According to HSE06, TaLaMg2O6 in C2/m has a computed Eg of 4.5 eV.

At the HSE06 level, a 2D form of Bi2CrS2Te2 shows a computed Eg of 0.0 eV.

At the LDA level, ordered GaSe0.25S0.75 in P3m1 shows a computed Eg of 1.2 eV.

At the HSE06@PBE level, Sn2Zr2S7Se in P3m1 shows a computed Eg of 1.3 eV.